Simulation summary

iron (Im-3m, No. 229), C_i center, FM state, most stable position, C 6-fold coordinated to Fe by RPBE → C LVM energy (lowest of 3 modes, fixed host) 59 meV, energy quantum of the second-highest of the three localised carbon vibrations with the host held fixed 59 meV, highest of the three localised-mode energies of carbon (frozen host) 106 meV
iridium (Fm-3m, No. 225), bound vacancy–carbon pair, C adjacent to 5 Ir by DFT-r2SCAN → C LVM energy (lowest of 3 modes, fixed host) 53 meV, energy quantum of the second-highest of the three localised carbon vibrations with the host held fixed 85 meV, highest of the three localised-mode energies of carbon (frozen host) 85 meV
Ni2Al3 (P-3m1, No. 164), C hopping between interstitial positions, (001) in-plane diffusion, highest-lying saddle configuration, carbon neighboured by 2 Al and 2 Ni by DFT-r2SCAN → lower vibrational energy ħω of C perpendicular to the migration path (host atoms fixed) 47 meV, energy ħω of the higher of the two C modes transverse to the diffusion path (frozen lattice) 94 meV
IrSi (Pnma), C trapped at a vacancy of Si, C next to 4 Ir by DFT-r2SCAN → C LVM energy (lowest of 3 modes, fixed host) 44 meV, energy quantum of the second-highest of the three localised carbon vibrations with the host held fixed 60 meV, highest of the three localised-mode energies of carbon (frozen host) 79 meV
Al3Sc (Pm-3m), C trapped at a vacancy of Sc, C next to 4 Al and 1 Sc by DFT-r2SCAN → C LVM energy (lowest of 3 modes, fixed host) 46 meV, energy quantum of the second-highest of the three localised carbon vibrations with the host held fixed 81 meV, highest of the three localised-mode energies of carbon (frozen host) 81 meV
Ru (P63/mmc), interstitial C, most stable site, C next to 6 Ru by DFT-r2SCAN → C LVM energy (lowest of 3 modes, fixed host) 69 meV, energy quantum of the second-highest of the three localised carbon vibrations with the host held fixed 80 meV, highest of the three localised-mode energies of carbon (frozen host) 80 meV
NiAl (Pm-3m), C trapped at a vacancy of Al, C next to 5 Ni and 1 Al, host Ni displaced off the lattice sites by DFT-r2SCAN → C LVM energy (lowest of 3 modes, fixed host) 57 meV, energy quantum of the second-highest of the three localised carbon vibrations with the host held fixed 71 meV, highest of the three localised-mode energies of carbon (frozen host) 96 meV
purple gold (Fm-3m, No. 225), C_i center, lowest-energy site, C coordinated by 4 Al and 1 Au by DFT-r2SCAN → C LVM energy (lowest of 3 modes, fixed host) 64 meV, energy quantum of the second-highest of the three localised carbon vibrations with the host held fixed 67 meV, highest of the three localised-mode energies of carbon (frozen host) 67 meV